Crystal & Case & Theory & Remark & Result \\
\hline
ZnO:Ca (25 cat%), layered hexagonal structure with the layers fixed flat & stress-free, one quasi-random Zn36Ca12O48 cell & r2SCAN+rVV10 & not checked against measurements & energy relative to the wurtzite-type (B4) structure 70.9 meV per formula unit \\
dissociative ionization of gas-phase ZrCl$_2$(NH$_2$) by electron impact to give ZrCl(NH$_2$)⁺ + Cl + 2e⁻ & - & ωB97M-V//ωB97X-D3(BJ) & not checked against measurements & 0 K thermochemical threshold energy 11.96 eV \\
monoclinic ZrO$_2$($\bar{1}$11) with 4.5 bridging OH nm⁻² & etch step *Zr + *OH + HF(g) + NH3(g) → *Zr-F + H2O(g) + NH3(g) (HF turning OH into H2O, with NH3 as the proton's relay), 1.33 nm² cell & RPBE//r2SCAN+rVV10 & not checked against measurements & E$_{coads}$ of both molecules before reaction (negative if bound) -1.09 eV; overall reaction energy, separated reactants to separated products -0.70 eV; final-state energy before desorption, relative to the separated reactants -1.58 eV; total desorption energy of both volatile products 0.88 eV \\
H-covered Ge(110) & reaction SiH2Cl2(g) + H* → SiHCl2* + H2(g) (exchange with a surface group; the two bonds swap partners) at a surface Ge atom, 1.36 nm² cell & rev-vdW-DF2//r2SCAN+rVV10 & not checked against measurements & activation energy with respect to the adsorbed reactant 2.05 eV; transition state energy with respect to the isolated reactants 1.83 eV; reverse reaction barrier relative to the adsorbed product state 2.25 eV; maximum uphill energy along the full pathway through desorption, from any state to any later one 2.05 eV \\
intermediate in the aqueous cleavage of the Si-C bond of SiF3-CH3 (a cluster model of a low-k organosilicate) by OH⁻ & 1 further explicit water, etchant at 1 mol/L, associative path; at this point: adduct & ωB97M-V/SMD//B3LYP-D4 & - & Si(central)–C(leaving) Wiberg index 0.76; IAO atomic charge at the Si centre 1.92 e; q$_{IAO}$(leaving C) -0.94 e; Wiberg bond order (WBO) of the new silicon–oxygen bond 0.68 \\
rocksalt-structured Al$_{0.67}$Sc$_{0.33}$N with substitutional Ga at a cation fraction of 16.7% & stress-free, one quasi-random Al24Sc16Ga8N48 cell & r2SCAN & the same calculation in r2SCAN+rVV10 missed its lab check & energy relative to the wurtzite-type (B4) structure 223.7 meV per formula unit \\
4H-silicon carbide & carbon–silicon divacancy, on the hexagonal site of Si and the quasi-cubic site of C, net spin 2 μB at charge 0 and 1 μB at charge -1, in a metastable form at charge -1 & HISS & the spin is unsure; such barriers missed their lab check, and real ones can be far lower & Marcus barrier height for electron trapping at the defect with charge 0 0.52 eV; hole capture barrier from Marcus theory (initial charge state -1) 2.24 eV \\
α-cristobalite SiO2(101) with 4.9 single silanols per nm² & reaction O-Hf(OMe)3* + H → O-Hf(OMe)2* + MeOH (ligand's removal by a hydrogen atom; following O-H* + Hf(OMe)4 → O-Hf(OMe)3* + MeOH; the grafted Hf is bonded to one O and one OH of the surface), 1.63 nm² cell & transition-state theory on rev-vdW-DF2//r2SCAN+rVV10 & not checked against measurements; the products lie above the transition state & log10 of the reaction rate per free site in s⁻¹ from the gas at 1 Torr and 100 °C 1.6; log10 of the reaction rate per free site in s⁻¹ from the gas at 1 Torr and 200 °C 2.3; log10 of the reaction rate per free site in s⁻¹ from the gas at 1 Torr and 300 °C 2.7; log10 of the reaction rate per free site in s⁻¹ from the gas at 1 Torr and 400 °C 3.0; log10(k/s⁻¹) from the adsorbed state at 100 °C 6.8; log10(k/s⁻¹) from the adsorbed state at 200 °C 8.0 \\